Simulation summary

AlTaIn2B8 (space group P6/mmm) by r2SCAN -> ΔE_f 0.01 eV atom⁻¹